Simulation summary

At the r²SCAN+rVV10 level, Rb2VS3 (rubidium vanadium sulfide) (C2/m) shows a nearest neighbours (V–S) of 2.15 Å and a nearest neighbours (Rb–S) of 3.27 Å.
According to r²SCAN+rVV10, BaYAuTe3 (barium yttrium gold telluride) (C2/m) has an energy of formation of -1.36 eV per atom.
According to DFT (r2SCAN), K3Sn(HF2)F6 (C2/c) has a distance to the next valence band of 0.01 eV.
At the r²SCAN+U level, RbMnP2O7 (P21/c) shows an elastic constant (C11) of 90.0 GPa, an elastic constant (C12) of 38.3 GPa, an elastic constant (C13) of 27.5 GPa, an elastic constant (C22) of 129 GPa, an elastic constant (C23) of 28.7 GPa and an elastic constant (C33) of 111 GPa.
At the DFT (r2SCAN) level, Ti3Ir2Au intermetallic (P4/mmm) shows a net moment of 0.27 μB per atom.
At the DFT (r2SCAN) level, Ti5CuZn2 intermetallic (I4/mmm) shows a resistivity times mean free path along worst axis of 86.2 ×10⁻¹⁶ Ω m².
According to r²SCAN+U+rVV10, Ag3WCl8 (silver tungsten chloride) (C222) has a magnetisation of 0.038 T.
According to r²SCAN shifted to the HSE06 gap, Fr2NaTlF6 (francium sodium thallium fluoride) (Fm-3m) has a refractive index at long wavelengths of 1.59, an electronic permittivity of 2.54, a refractive index at 589 nm of 1.61, a Abbe number of 57, an onset of direct absorption at 1 per μm of 5.68 eV and a calculated onset above band gap of 0.17 eV.